Compound; Space group; Theory; Remark; Formation energy [eV/atom]
NiPtCu8; #83; hybrid DFT (HSE06); -; -0.04
Ta2AgBr12; #2; r2SCAN+D3(BJ); -; -1.10
Mg2Pb2SeTe3; #115; DFT-PBEsol; -; -0.49
Nb2Ru; #164; DFT-PBEsol; -; -0.23
Fe2RuAl3; #123; SevenNet-l3i5 (machine-learned potential); -; -0.48
CaAgZn2Al; Imm2; DFT (r2SCAN); -; -0.24
W3Te5S; #8; r2SCAN+rVV10; -; -0.21
TiTa2NbC4; #25; optPBE-vdW; -; -0.78
Zr4N3; #139; DFT (LDA); doubtful: it includes the strain energy of another functional's geometry; -1.89
NbVFe; #74; MACE-MPA-0 (machine-learned potential); -; -0.16
BaHSI; #186; MS0; -; -1.51
NiPtCuAl; Pmmm; AM05; -; -0.58